{"formula": "gaseous GeH3(hmds)⁻", "case": "doublet, anion of: (bis(trimethylsilyl)amino)germane", "xc": "ωB97X-D3(BJ)", "remark": "the ion is at best metastable", "maximum Hirshfeld spin population on a single terminal H atom bonded to the central Ge": 0.17, "Hirshfeld spin population on the bis(trimethylsilyl)amido ligand": 0.28}